With DFT-HSE06, we obtain for the indium-aluminum pair (In(Si)–Al(Si)) in silicon-I (charge -1, spin 1/2, about C3v symmetry, nucleus: Si with 3 Si at 2.33 to 2.34 Å and 1 In at 2.52 Å, 4.17 Å from the atom with the most spin, mean of 3 alike) (remark: the isotropic part lacks core polarization) a weakest principal silicon-29 hyperfine coupling of -2.07 MHz, a ²⁹Si A-tensor principal component of second-largest magnitude of -2.75 MHz and a ²⁹Si A-tensor eigenvalue of greatest magnitude of -12.5 MHz.